| compound | case | functional | remark | result |
|---|---|---|---|---|
| reaction Ir(C2H4)2(acac)* → Ir(C2H4)2* + acac* on Ir(211) precovered with 4.4 Al per nm² | 1.82 nm² cell, acac: acetylacetonate | harmonic transition-state theory on optB88-vdW//rev-vdW-DF2 | the same calculation in rev-vdW-DF2 missed its lab check on clean surfaces' barriers; an adsorbed state may be short-lived; the barrier may be far too high, as the path may not begin at the reactant's lowest pose; no saddle was found on the path; may be too fast, as any rise to the separated fragments isn't counted | decadic logarithm of the forward rate coefficient in s⁻¹ at 200 °C 11.0; decadic logarithm of the forward rate coefficient in s⁻¹ at 300 °C 11.8; decadic logarithm of the forward rate coefficient in s⁻¹ at 400 °C 12.4 |
| reaction O2* → 2 O* on Al-terminated NiAl(100) | - | harmonic transition-state theory on r2SCAN+rVV10//rev-vdW-DF2 | the same calculation in rev-vdW-DF2 missed its lab check on barriers; the path may rise further; it probably has a faster way to split; only an estimate, as no saddle converged | decadic logarithm of the forward rate coefficient in s⁻¹ at 200 °C 12.2; decadic logarithm of the forward rate coefficient in s⁻¹ at 300 °C 12.2; decadic logarithm of the forward rate coefficient in s⁻¹ at 400 °C 12.2; log10 of the reverse reaction rate per site in s⁻¹ at unit coverages and 300 °C -28.4; log10 of the reactive uptake coefficient per gas-surface collision at T = 300 °C 0.0 |
| *NH2N → *NHN + *H over Rh(100) | - | harmonic transition-state theory on r2SCAN+rVV10//rev-vdW-DF2 | the same calculation in rev-vdW-DF2 missed its lab check on barriers | decadic logarithm of the forward rate coefficient in s⁻¹ at 200 °C 5.6; decadic logarithm of the forward rate coefficient in s⁻¹ at 300 °C 6.6; decadic logarithm of the forward rate coefficient in s⁻¹ at 400 °C 7.4; log10 of the reverse reaction rate per site in s⁻¹ at unit coverages and 300 °C 0.2 |
| reaction Ru(CH2CHCH2)2(cod)* + O* → Ru(CH2CHCH2)2* + cyclo[CH(O)CH2CH2CHCHCH2CH2CH]* on Ru(0001) precovered with 7.5 O per nm² | 1.59 nm² cell, cod: 1,5-cyclooctadiene | harmonic transition-state theory on RPBE//rev-vdW-DF2 | only an estimate, as no saddle converged; may be too fast, as any rise to the separated fragments isn't counted | log₁₀(k1/s⁻¹), forward step, per site with θ = 1 for each adsorbed reactant, T = 200 °C -26.9; log₁₀(k1/s⁻¹), forward step, per site with θ = 1 for each adsorbed reactant, T = 300 °C -19.6; log₁₀(k1/s⁻¹), forward step, per site with θ = 1 for each adsorbed reactant, T = 400 °C -14.5 |
| reaction MoCp(CO)(NO)* → MoCp(CO)* + NO* on Mo(321) | - | harmonic transition-state theory on rev-vdW-DF2 | this method missed its lab check on barriers | decadic logarithm of the forward rate coefficient in s⁻¹ at 200 °C 8.0; decadic logarithm of the forward rate coefficient in s⁻¹ at 300 °C 8.9; decadic logarithm of the forward rate coefficient in s⁻¹ at 400 °C 9.5; log10 of the reverse reaction rate per site in s⁻¹ at unit coverages and 300 °C 5.8 |
| reaction CoCp(CO)2* → CoCp(CO)* + CO* on Si-terminated CoSi2(111) precovered with 2.7 N(CH3)2 per nm² | slab cell with a surface area of 1.49 nm² | harmonic transition-state theory on optB88-vdW//rev-vdW-DF2 | the same calculation in rev-vdW-DF2 missed its lab check on clean surfaces' barriers; may be too fast, as any rise to the separated fragments isn't counted | decadic logarithm of the forward rate coefficient in s⁻¹ at 200 °C 8.6; decadic logarithm of the forward rate coefficient in s⁻¹ at 300 °C 9.4; decadic logarithm of the forward rate coefficient in s⁻¹ at 400 °C 9.9; common logarithm of the reaction probability per surface collision from the gas phase at 300 °C, layer blocking not included 0.0 |
| the reaction CH2CN* → CHCN* + H* on Al/Ru-terminated RuAl(110) | - | harmonic transition-state theory on rev-vdW-DF2 | this method missed its lab check on barriers | decadic logarithm of the forward rate coefficient in s⁻¹ at 200 °C 5.5; decadic logarithm of the forward rate coefficient in s⁻¹ at 300 °C 6.9; decadic logarithm of the forward rate coefficient in s⁻¹ at 400 °C 7.8; log10 of the reverse reaction rate per site in s⁻¹ at unit coverages and 300 °C 7.3 |
| SiI2OH(ads) → SiIOH(ads) + I(ads) on hexagonal MoSi2(10-11) (Si termination) | - | harmonic transition-state theory on rev-vdW-DF2 | this method missed its lab check on barriers; the barrier may be too low, as DFT didn't follow the whole path | decadic logarithm of the forward rate coefficient in s⁻¹ at 200 °C 11.5; decadic logarithm of the forward rate coefficient in s⁻¹ at 300 °C 11.7; decadic logarithm of the forward rate coefficient in s⁻¹ at 400 °C 11.9 |
| dissociation of adsorbed SiBr3CH3 to adsorbed SiBr3 and CH3 on Si-terminated HfSi(210) (lattice constants b < c < a) | - | harmonic transition-state theory on rev-vdW-DF2 | this method missed its lab check on barriers; the path may rise further; only an estimate, as no saddle converged; further bonds break past the saddle | decadic logarithm of the forward rate coefficient in s⁻¹ at 200 °C 11.0; decadic logarithm of the forward rate coefficient in s⁻¹ at 300 °C 11.2; decadic logarithm of the forward rate coefficient in s⁻¹ at 400 °C 11.4; log10 of the reverse reaction rate per site in s⁻¹ at unit coverages and 300 °C 3.4; log10 of the reactive uptake coefficient per gas-surface collision at T = 300 °C 0.0 |
| Al(C2H5)3* → Al(C2H5)2* + C2H5* on hfac-precovered (2.2 nm⁻²) Al-terminated θ-CuAl2(001) | 1.83 nm² cell, hfac: hexafluoroacetylacetonate | harmonic transition-state theory on rev-vdW-DF2 | this method missed its lab check on clean surfaces' barriers; the layer rearranges into a lower form than its reference; the barrier may be too high, as the path starts above the reactants' lowest state; the surface itself rearranges; counts from the reactant's rearranged layer; the top may be too high, as its layer is in a higher form than the reactant's; the search may have missed a lower arrangement of the layer; only an estimate, as no saddle converged; may be too fast, as any rise to the separated fragments isn't counted | decadic logarithm of the forward rate coefficient in s⁻¹ at 200 °C 6.1; decadic logarithm of the forward rate coefficient in s⁻¹ at 300 °C 6.9; decadic logarithm of the forward rate coefficient in s⁻¹ at 400 °C 7.5 |